We ran r2SCAN+rVV10 on a surface Si atom (bonded to F and 2 Si, and to O of the adsorbate; 1.4 Å below the adsorbate-free surface's top heavy atom) beside reacted hexafluoroacetylacetone (enol) (inserted into a surface Si-Si bond) on fluorine-passivated Si(100)-2×1 surface with a single F on every dimer atom (surface coverage 0.85 nm⁻²) (remark: other products may be lower) and found that its r(Si-F) is 1.60 Å, its smallest bond length d(Si–Si) is 2.34 Å, its longest Si–Si bond is 2.37 Å and its bond length between surface Si and adsorbate O is 1.64 Å.